Simulation summary

* dried amorphous SiO2, with strained, exposed Si and 1.4 free OH per nm², SiCl4 adsorbed, 1.45 nm² cell: r2SCAN+rVV10 (remark: not checked against measurements; one patch of a glass that a learned potential made; the slab has a lower form) molecular adsorption energy, E(surface + molecule) − E(surface) − E(molecule) -0.56 eV